bare, unpassivated (0001) surface of the α polymorph of Al₂O₃, F atom (bonded to Ta, and to Al of the surface; one of 3 alike) of intact adsorbed TaF5, 0.73 nm⁻² coverage by PBEsol ΔSCF on r2SCAN+rVV10 geometries (remark: its lab check passed, but had no case like this) => core-level F 1s binding energy (from the vacuum level of the adsorbate-free surface, calibrated to one measured line) 691.34 eV